r²SCAN ΔSCF on r²SCAN+rVV10 geometries run on bare Ir(111), surface Ir atom (bonded to 9 Ir, and to Ti of the adsorbate; level with the adsorbate-free surface's top heavy atom; one of 2 alike) beside reacted TiI4 (split into I2Ti (on Ir) and 2 × I (on Ir)), coverage 0.98 per nm² (remark: its lab check passed, but had no case like this; other products may be lower) finished: core-level Ir 4f7/2 binding energy (from the Fermi level, calibrated to one measured line) = 60.48 eV, core-level Ir 4f7/2 binding-energy shift (relative to the substrate's own line) = -0.33 eV, initial-state part of the Ir 4f7/2 shift (relative to the substrate's own line) = -0.51 eV, final-state (screening) part of the Ir 4f7/2 shift (relative to the substrate's own line) = 0.18 eV